Simulation summary

With HSE06 on r2SCAN geometries, we obtain for an O atom (bonded to 1 In, 1 Ga and 1 Zn; 3.54 Å from the defect) at an O vacancy (charge 0; the missing O was bonded to 2 Ga and 1 Zn; nearest metals Ga at 1.4 Å, Ga at 1.5 Å, Zn at 2.8 Å, In at 2.9 Å and In at 3.4 Å) in non-crystalline InGaZnO4 (remark: such values missed their lab check; a learned potential made the glass; includes a lasting rearrangement of the glass) a C_Q(¹⁷O) of 6.28 MHz.
Calculations on an O atom (bonded to 1 Ga and 2 Zn at 1.79 to 1.94 Å) (the higher in coupling of 2 such) in amorphous oxide with a metal composition of In:Ga:Zn = 1:3:2 (pristine, quenched model 2) with r2SCAN with semicore states (remark: such values missed their lab check; a learned potential made the glass) yield a C_Q(¹⁷O) of 4.51 MHz.
With HSE06 on r2SCAN geometries, we obtain for an O atom (bonded to 2 In and 2 Zn; 3.52 Å from the defect) at interstitial H (charge -1; as a hydroxyl; nearest metals Zn at 2.5 Å, In at 2.6 Å, In at 2.7 Å, Zn at 2.8 Å and In at 2.8 Å) in amorphous In-Zn oxide (In:Zn = 1:1) (remark: such values missed their lab check; a learned potential made the glass; it may ionize in a larger cell; metals trap two of the electrons, and in HSE06 such forms are almost never as stable as charge +1; includes a lasting rearrangement of the glass; the sign means little, as η is near 1) a C_Q(¹⁷O) of 3.07 MHz.
Calculations on an O atom (bonded to 2 Ga and 1 Zn; 2.83 Å from the defect) at an O vacancy holding two H (charge 0; as two H on metals; the missing O was bonded to 3 In and 1 Ga; nearest metals Ga at 1.9 Å, In at 2.3 Å, In at 2.3 Å, In at 2.4 Å and In at 3.5 Å) in amorphous oxide with a metal composition of In:Ga:Zn = 5:1:3 with HSE06 on r2SCAN geometries (remark: such values missed their lab check; a learned potential made the glass) yield a C_Q(¹⁷O) of 5.08 MHz.
With r2SCAN with semicore states, we obtain for an O atom (bonded to 2 In, 1 Ga and 1 Zn at 1.89 to 2.32 Å) in amorphous oxide with a metal composition of In:Ga:Zn = 4:2:3 (pristine, quenched model 2) (remark: such values missed their lab check; a learned potential made the glass) a C_Q(¹⁷O) of -3.43 MHz.
Calculations on an O atom (bonded to 2 In and 2 Zn; 3.00 Å from the defect) at an O vacancy (charge +2; the missing O was bonded to 1 In, 1 Ga and 2 Zn; nearest metals Zn at 2.1 Å, Zn at 2.1 Å, In at 2.4 Å, Ga at 2.6 Å and In at 3.0 Å) in amorphous oxide with a metal composition of In:Ga:Zn = 2:1:3 with LAK on r2SCAN geometries (remark: such values missed their lab check; a learned potential made the glass) yield a C_Q(¹⁷O) of 2.63 MHz.
Calculations on an O atom (bonded to 1 In, 1 Ga and 1 Zn; 3.97 Å from the defect) at an O vacancy holding one H (charge +1; as H on metal; the missing O was bonded to 1 Ga and 2 Zn; nearest metals Ga at 1.9 Å, Zn at 2.0 Å, Zn at 2.8 Å, Zn at 3.0 Å and Zn at 3.3 Å) in amorphous In-Ga-Zn oxide (In:Ga:Zn = 2:1:1) with r²SCAN (remark: such values missed their lab check; a learned potential made the glass) yield a C_Q(¹⁷O) of 5.08 MHz and an electric-field-gradient (EFG) asymmetry η of 0.05.
Calculations on an O atom (bonded to 1 Ga and 3 Zn at 1.86 to 2.02 Å) in amorphous oxide with a metal composition of In:Ga:Zn = 1:1:2 (pristine, quenched model 5) with LAK on r2SCAN geometries (remark: such values missed their lab check; a learned potential made the glass) yield a C_Q(¹⁷O) of 2.87 MHz.
With r²SCAN, we obtain for an O atom (bonded to 3 In; 2.76 Å from the defect) at an O vacancy (charge +2; the missing O was bonded to 3 In and 1 Zn; nearest metals In at 2.5 Å, In at 2.5 Å, In at 2.6 Å, Zn at 2.7 Å and In at 3.3 Å) in amorphous oxide with a metal composition of In:Ga:Zn = 10:1:1 (remark: such values missed their lab check; a learned potential made the glass) a C_Q(¹⁷O) of 5.29 MHz and an electric-field-gradient (EFG) asymmetry η of 0.29.
With r²SCAN, we obtain for an O atom (bonded to 3 In; to 4 In without the defect; 3.97 Å from the defect) at interstitial H (charge -1; as H on metal; nearest metals In at 1.9 Å, In at 1.9 Å, In at 3.0 Å, In at 3.1 Å and In at 3.4 Å) in amorphous indium-zinc oxide (2:1 In:Zn) (remark: such values missed their lab check; a learned potential made the glass; the structure isn't a minimum in HSE06; usually not the lowest form at this charge) a C_Q(¹⁷O) of -2.42 MHz and an electric-field-gradient (EFG) asymmetry η of 0.04.
Calculations on an O atom (bonded to 2 Ga and 1 Zn; 2.48 Å from the defect) at an O vacancy holding one H (charge -1; as H on metal; the missing O was bonded to 1 In and 2 Ga; nearest metals Ga at 1.8 Å, Ga at 1.8 Å, In at 2.1 Å, Ga at 3.6 Å and Ga at 3.6 Å) in amorphous In-Ga-Zn oxide (In:Ga:Zn = 2:3:1) with LAK on r2SCAN geometries (remark: such values missed their lab check; a learned potential made the glass; it may ionize in a larger cell; metals trap two of the electrons, and in HSE06 such forms are almost never as stable as charge +1; the sign means little, as η is near 1) yield a C_Q(¹⁷O) of 4.73 MHz.
With HSE06 on r2SCAN geometries, we obtain for an O atom (bonded to 1 In and 2 Ga at 1.82 to 2.19 Å) in amorphous indium-gallium oxide (1:1 In:Ga) (pristine, quenched model 1) (remark: such values missed their lab check; a learned potential made the glass) a C_Q(¹⁷O) of 6.95 MHz.
With r²SCAN, we obtain for an O atom (bonded to 1 In and 3 Zn at 1.97 to 2.24 Å) in amorphous In-Zn oxide (In:Zn = 1:3) (defect-free, quenched sample 4) (remark: such values missed their lab check; a learned potential made the glass) a C_Q(¹⁷O) of 2.42 MHz and an electric-field-gradient (EFG) asymmetry η of 0.29.
With r2SCAN with semicore states, we obtain for an O atom (bonded to 3 Ga at 1.86 to 2.10 Å) in amorphous In-Ga oxide (In:Ga = 1:5) (defect-free, quenched sample 2) (remark: such values missed their lab check; a learned potential made the glass) a C_Q(¹⁷O) of 5.36 MHz.
With HSE06 on r2SCAN geometries, we obtain for an O atom (bonded to 2 In and 1 Zn; 3.79 Å from the defect) at interstitial H (charge -1; as H on metal; nearest metals Zn at 1.8 Å, In at 1.9 Å, Zn at 2.4 Å, In at 3.3 Å and Zn at 3.4 Å) in amorphous oxide with a metal composition of In:Ga:Zn = 2:1:2 (remark: such values missed their lab check; a learned potential made the glass; usually not the lowest form at this charge) a C_Q(¹⁷O) of -3.43 MHz.
Calculations on an O atom (bonded to 3 In; 2.90 Å from the defect) at an O vacancy (charge +2; the missing O was bonded to 4 In; nearest metals In at 2.3 Å, In at 2.5 Å, In at 2.6 Å, In at 2.7 Å and Zn at 3.2 Å) in amorphous indium-zinc oxide (5:1 In:Zn) with HSE06 on r2SCAN geometries (remark: such values missed their lab check; a learned potential made the glass) yield a C_Q(¹⁷O) of 6.76 MHz.
Calculations on an O atom (bonded to 2 In and 1 Ga; 2.92 Å from the defect) at interstitial H (charge -1; as a hydroxyl; nearest metals In at 2.4 Å, In at 2.5 Å, In at 2.6 Å, Ga at 2.8 Å and In at 3.1 Å) in amorphous In-Ga oxide (In:Ga = 2:1) with HSE06 on r2SCAN geometries (remark: such values missed their lab check; a learned potential made the glass; the structure isn't a minimum in HSE06; it may ionize in a larger cell; metals trap two of the electrons, and in HSE06 such forms are almost never as stable as charge +1) yield a C_Q(¹⁷O) of 3.80 MHz.
Calculations on an O atom (bonded to 3 In and 1 Ga at 1.88 to 2.43 Å) in amorphous oxide with a metal composition of In:Ga:Zn = 2:2:1 (pristine, quenched model 7) with HSE06 on r2SCAN geometries (remark: such values missed their lab check; a learned potential made the glass) yield a C_Q(¹⁷O) of -3.30 MHz.
Calculations on an O atom (bonded to 1 In and 3 Zn at 1.97 to 2.20 Å) in amorphous oxide with a metal composition of In:Ga:Zn = 1:1:4 (pristine, quenched model 1) with r²SCAN (remark: such values missed their lab check; a learned potential made the glass) yield a C_Q(¹⁷O) of 3.32 MHz and an electric-field-gradient (EFG) asymmetry η of 0.80.
Calculations on an O atom (bonded to 2 In and 1 Ga; to 3 In and 1 Ga without the defect; 3.87 Å from the defect) at interstitial H (charge -1; as a hydroxyl; nearest metals In at 2.4 Å, Zn at 2.6 Å, In at 2.8 Å, In at 2.8 Å and In at 3.1 Å) in amorphous In-Ga-Zn oxide (In:Ga:Zn = 4:1:1) with LAK on r2SCAN geometries (remark: such values missed their lab check; a learned potential made the glass; metals trap two of the electrons, and in HSE06 such forms are almost never as stable as charge +1; includes a lasting rearrangement of the glass) yield a C_Q(¹⁷O) of 4.87 MHz.
With r²SCAN, we obtain for an O atom (neighbours In at 2.06 Å (which has 3 O), In at 2.19 Å (6 O), In at 2.20 Å (6 O); 1.71 Å from the defect) at an O vacancy holding two H (charge 0; as two H on metals; the missing O was bonded to 4 In; nearest metals In at 2.3 Å, In at 2.6 Å, In at 2.6 Å, In at 2.8 Å and Zn at 3.0 Å) in amorphous indium-zinc oxide (1:2 In:Zn) (remark: such values missed their lab check; a learned potential made the glass) a C_Q(¹⁷O) of 4.46 MHz and an electric-field-gradient (EFG) asymmetry η of 0.69.
With r²SCAN, we obtain for an O atom (bonded to 1 In, 1 Ga and 1 Zn at 1.86 to 2.24 Å) in amorphous oxide with a metal composition of In:Ga:Zn = 1:2:1 (pristine, quenched model 3) (remark: such values missed their lab check; a learned potential made the glass) a C_Q(¹⁷O) of 4.97 MHz and an electric-field-gradient (EFG) asymmetry η of 0.69.
With r²SCAN, we obtain for an O atom (bonded to 2 In and 2 Zn; to 1 In and 2 Zn without the defect; 2.80 Å from the defect) at interstitial H (charge -1; as H on metal; nearest metals In at 1.8 Å, Zn at 2.2 Å, Zn at 2.5 Å, Zn at 3.2 Å and In at 3.3 Å) in amorphous oxide with a metal composition of In:Ga:Zn = 5:1:6 (remark: such values missed their lab check; a learned potential made the glass; usually not the lowest form at this charge) a C_Q(¹⁷O) of 2.85 MHz and an electric-field-gradient (EFG) asymmetry η of 0.72.
With r²SCAN, we obtain for an O atom (bonded to 3 In and 1 Ga; 3.43 Å from the defect) at interstitial H (charge -1; as H on metal; nearest metals Ga at 1.7 Å, In at 1.7 Å, Ga at 2.6 Å, In at 2.9 Å and In at 3.4 Å) in amorphous indium-gallium oxide (3:1 In:Ga) (remark: such values missed their lab check; a learned potential made the glass; usually not the lowest form at this charge; includes a lasting rearrangement of the glass) a C_Q(¹⁷O) of 2.38 MHz and an electric-field-gradient (EFG) asymmetry η of 0.08.
With r2SCAN with semicore states, we obtain for an O atom (bonded to 4 Zn at 1.91 to 2.05 Å) in amorphous gallium-zinc oxide (1:5 Ga:Zn) (pristine, quenched model 1) (remark: such values missed their lab check; a learned potential made the glass) a C_Q(¹⁷O) of 1.83 MHz.
Calculations on an O atom (bonded to 1 Ga and 3 Zn; 3.32 Å from the defect) at an O vacancy (charge 0; the missing O was bonded to 1 In, 1 Ga and 2 Zn; nearest metals In at 1.4 Å, Zn at 1.8 Å, Zn at 2.6 Å, Ga at 3.0 Å and Ga at 3.6 Å) in amorphous In-Ga-Zn oxide (In:Ga:Zn = 3:1:2) with r²SCAN (remark: such values missed their lab check; a learned potential made the glass) yield a C_Q(¹⁷O) of -2.43 MHz and an electric-field-gradient (EFG) asymmetry η of 0.41.